Computed values

With PBEsol, we obtain for a (10-10) film of MoVC2 (approximately 10 Å thick, with Ge on the outermost C sites) an average nearest-neighbor distance ⟨dNN⟩ of 2.119 angstrom, a thickness t measured between outermost atomic centres of 10.65 angstrom and a substituent–host NN distance in the slab of 2.629 angstrom.
With HSE06, we obtain for a (110)-oriented La4YIn5 surface (space group #123) (5.4 Å slab) a near-Fermi-level density of states (DOS, window half-width ≈ 0.2 eV) of 0.645 states/eV per atom.
With rev-vdW-DF2, we obtain for H6Cd2SeSBr6 (space group #1) (remark: doubtful) a hole effective mass (harmonic mean over directions) of 1.004 m_0.
With HSE06, we obtain for H_i⁰ in Cs5F4Cl (space group #12) (30-atom supercell) (remark: doubtful: the cell's symmetry or starting geometry may have kept it from a lower structure) a computed widest gap in the density of states around EF of 5.588 eV.
Calculations on Zn_Al in Fe7Al (space group #139) (1 in every 4 substituted) with PBEsol yield a lattice constant a of 3.959 angstrom, a lattice parameter c of 11.33 angstrom, an average nearest-neighbor distance at the 8-coordinate dopant site of 2.459 angstrom and a relative change in mean atomic volume of 0.368 %.
Calculations on YHf4Co5 (space group P4/mmm) with PBEsol yield a net magnetic moment μ of 0.00 Bohr magnetons per atom.
With r²SCAN, we obtain for Cu_Nb in Nb3Te4 (space group #176) (1 in every 12 substituted) a lattice constant a of 10.84 angstrom, a lattice parameter c of 3.737 angstrom, an average nearest-neighbor distance at the 8-coordinate dopant site of 2.938 angstrom and a relative change in mean atomic volume of 1.293 %.
With PBEsol, we obtain for V_Pd⁰ (site 3 of 6) in Pd15CuIn4 (space group #123) (40-atom supercell) a near-Fermi-level density of states (DOS, window half-width ≈ 0.4 eV) of 0.794 states/eV per atom.
Calculations on Pd2NiTe6 (space group C2/m) with r2SCAN-L yield a near-Fermi-level density of states (DOS, window half-width ≈ 0.2 eV) of 0.463 states/eV per atom.
Calculations on a (11-20)-oriented Hf2ZnN surface (space group #166) (4.8 Å slab) with r2SCAN+SOC yield a near-Fermi-level density of states (DOS, window half-width ≈ 0.2 eV) of 0.469 states/eV per atom.
Calculations on TlHfSe2Cl (space group #11) with PBEsol (remark: without LO-TO splitting) yield a top zone-centre optical mode of 287 cm^-1.
Calculations on the (001) surface of Ag4Cu (space group Cmcm) (4.0 Å film) with r²SCAN yield an average nearest-neighbor distance ⟨dNN⟩ of 2.653 angstrom, a film thickness measured between the outermost atomic centers of 2.268 angstrom and a shortest interatomic contact of 2.419 angstrom.
With r2SCAN+D3(BJ), we obtain for V_Pd⁰ (site 2 of 3) in Pd5Cu3 (space group #65) (Pd-rich limit, 32-atom supercell) an energy of formation of 1.53 eV.
Calculations on Ge_Sn⁰ (site 4 of 5) in Sn5Ge2Si5 (space group #156) (36-atom supercell) with r²SCAN yield an average nearest-neighbor outward relaxation at the defect site of -0.140 angstrom and a largest host-atom relaxation distance of 0.162 angstrom.
Calculations on P substituting for S (next to 6 Y) in SrY2S3 (space group P-3m1) (1 in 12) with LDA yield a near-Fermi-level density of states (DOS, window half-width ≈ 0.4 eV) of 0.299 states/eV per atom.
Calculations on the (101) surface of Ti4WGe3 (space group I4/mcm) (6.8 Å film) with HSE06 (remark: doubtful: it includes the strain energy of another functional's geometry) yield a surface energy σ of 2.09 J/m2.